First-principles data

With r²SCAN+rVV10, we obtain for C12H19O4P (space group P2_1, No. 4) an electron effective mass of 7.00 m_e.